With transition-state theory on optB88-vdW//r²SCAN+rVV10 (no better than guessing on published processes), we obtain for the initial uptake of bis(cyclopentadienyl)dihydridomolybdenum after the inhibitor aniline (100 Pa; a layer with a one-molecule gap in each cell wherever it stays) on clean W(110) vs. a-Si3N4 bearing 4.3 NH2/nm² and 4.3 NH/nm² (partial pressure of the precursor: 10 Pa) (remark: r2SCAN+rVV10 missed its lab check on sticking probabilities; first steps on ideal surfaces, not a film's selectivity; one patch of a glass that a learned potential made; the slab has a lower form; this approach missed its lab check on selectivity; uptake on W(110) may be too high) a log10 of the uptake rate on W(110) over that on Si3N4 (150 °C) of 18.5, a log10 of the uptake rate on W(110) over that on Si3N4 (250 °C) of 16.1 and a log10 of the uptake rate on W(110) over that on Si3N4 (350 °C) of 14.3.